First-principles data

Q: What does r2SCAN+rVV10 give for F-terminated bixbyite Y2O3(111) (fluorinated, 3.1 bridging F nm⁻²) with an additional 1.0 HF nm⁻² adsorbed (in-plane supercell area: 1.94 nm2) (remark: from a provisional projection)?
A: The mean ICOHP of the intact back bonds to F, O before the modification (surface Y bonded to 1 F of the added atoms) is -3.64 eV and the mean ICOHP of the intact back bonds to F, O after the modification (surface Y bonded to 1 F of the added atoms) is -3.32 eV.